- orthorhombic Zr3ZnO (110) surface in Cmcm, orthorhombic, 9.7 Å film: HSE03 workfunction 3.40 eV
- hexagonal MgPd3Au3 in P63/m, hexagonal, Cu at the Pd position, 1 in 12: r2SCAN+SOC (remark: doubtful: it includes the strain energy of another functional's geometry) ΔE_sub 0.38 eV